First-principles data

According to DFT-PBEsol, indium-doped HfO2 in the polar Pca2_1 phase, In on 6.25% of cation sites with compensating V_O on 1.56% of O sites (zero pressure, one Hf30In2O63 SQS) (remark: not checked against measurements) has a cell length a of 5.231 Å, a unit-cell edge b of 5.028 Å and a lattice constant c of 5.061 Å.

According to LDA on r²SCAN+rVV10 geometries, a metal-ferroelectric-metal stack of (001)-oriented P4mm PbTiO3 and Pt(001) electrodes at zero bias (9 cation planes thick, ending in TiO2, fcc Pt strained to fit the film, abrupt single-domain model) (remark: the same calculation in r2SCAN+rVV10 missed its lab check; the film is so thin that its interfaces distort its middle; a band edge is near the Fermi level in r2SCAN+rVV10, so carriers may spill into the film; includes any change in the interface's bonding) has a change in the interfacial barrier EC − EF on ferroelectric switching (P away from minus toward the electrode) of 0.61 eV.

At the DD-r²SCAN level, Cr(Al) in α-aluminum oxide (total magnetic moment 3 μB for q = 0 and 4 μB for q = -1) (remark: from an extrapolated curve; such barriers missed their lab check, and real ones can be far lower) shows a classical electron capture barrier at charge 0 from the configuration coordinate diagram of 0.36 eV.

According to rev-vdW-DF2, Ru2Si3 deposition via 2 Ru(CO)5(g) + 9 SiH2Cl2(g) → Ru2Si3(s) + 6 SiHCl3(g) + 10 CO(g) + 6 H2(g) (remark: this method missed its lab check, putting depositions too far uphill) has a reaction energy without zero-point or thermal corrections of 3.03 eV, a free energy change of the reaction at 200 °C, 1 bar of each gas of -4.02 eV, a free energy change of the reaction at 300 °C, 1 bar of each gas of -5.34 eV and a free energy change of the reaction at 400 °C, 1 bar of each gas of -6.65 eV.

According to LAK + Boltzmann transport, fcc Cu(111) under a graphene monolayer (89 Å² surface supercell) (remark: the same calculation in r2SCAN missed its lab check; the layer has no moiré or disorder to scatter from) has a complement of the specularity parameter, 1 - p (0 for specular scattering) of 0.203 and a surface-scattering contribution to the resistivity–thickness product per surface, thick-film limit of 2.38 μΩ cm nm.

At the DFT-HSE06 level, Zn(i) in c-silicon (charge +1, spin 1/2, about Td symmetry, nucleus: Zn with 10 Si at 2.47 to 2.77 Å, part of the defect and with the most spin) (remark: probably depends on the cell's size) shows a ⁶⁷Zn quadrupolar coupling constant CQ of 0.00 MHz, a Voronoi spin population of the atom of 0.196 electrons, a PAW-sphere s spin population of the atom of 0.158 electrons, a PAW-sphere p spin population of the atom of 0.008 electrons and a d contribution to the site's PAW-sphere spin magnetisation of -0.004 electrons.

At the PBEsol on r²SCAN+rVV10 geometries level, a metal-ferroelectric-metal stack of (001)-oriented P4mm PbZr0.5Ti0.5O3 and Ag(001) electrodes at zero bias (17 cation planes thick, ending in PbO, ordered alloy, fcc Ag strained to fit the film, single domain) (remark: the same calculation in HSE06 missed its lab check; an interface reacted) shows an electron Schottky barrier height with polarization pointing away from the interface of 1.33 eV, an electron injection barrier at the electrode to which the polarization points of 0.98 eV, a Schottky barrier for holes ΦBp (P away from the contact) of 1.06 eV and a hole Schottky barrier height with polarization pointing toward the interface of 1.41 eV.

At the DFT-HSE06 level, the V(Sr)–H(i) center in tetragonal STO (charge 0, spin 1/2, about C1 symmetry, nucleus: O with 2 Ti at 1.88 to 1.98 Å and 3 Sr at 2.61 to 2.78 Å, 2.77 Å from the atom with the most spin) (remark: this charge is never the stable one; some of the distortion may be the host's own) shows a ¹⁷O principal hyperfine coupling constant (smallest in magnitude) of 0.05 MHz, an intermediate-magnitude principal value of the ¹⁷O hyperfine tensor of -0.10 MHz, a largest-magnitude principal value of the ¹⁷O hyperfine tensor of -17.6 MHz and a core-polarization contribution to the ¹⁷O isotropic hyperfine coupling constant of 4.91 MHz.

At the HSE06 on r²SCAN geometries level, an O atom (bonded to 3 Ga; 2.59 Å from the defect) at an O vacancy (charge +2; the missing O was bonded to 3 Ga; nearest metals Ga at 2.3 Å, Ga at 2.4 Å, Ga at 2.7 Å, Ga at 3.0 Å and Ga at 3.3 Å) in amorphous Ga2O3 (remark: such values missed their lab check; a learned potential made the glass) shows a ¹⁷O C_Q of 5.29 MHz.

According to optB88-vdW//rev-vdW-DF2, the reaction Ru(cod)(CO)3* → Ru(CO)3* + cod* on Ru(0001) (cod: 1,5-cyclooctadiene) (remark: this method puts whole depositions too far uphill; a ligand is bound by another atom than usual) has a reaction energy E_rxn, non-interacting separate adsorbates of -0.08 eV.

According to r²SCAN+rVV10//rev-vdW-DF2, dissociation of adsorbed AlBrI3 into AlBrI2* and I* on Al-terminated Al3Ta(110) (remark: the same calculation in rev-vdW-DF2 missed its lab check; a bond is so stretched that an adsorbate may be little more than its pieces; an earlier saddle may be higher) has a barrier height from the adsorbed reactant to the transition state of 0.07 eV.

At the rev-vdW-DF2 level, the surface step CH3NCCH2(ads) → CH3N(ads) + CH2C(ads) on CsCl-structured RuSi(110) with mixed Ru/Si termination shows a length of the breaking C-N bond in the transition state of 1.92 Å, an absolute value of the transition-state imaginary frequency, frozen slab of 483 1/cm, a Bader charge on the adsorbate in the transition state (net) of -1.81 e and a ZPE difference between transition state and initial state of -0.08 eV.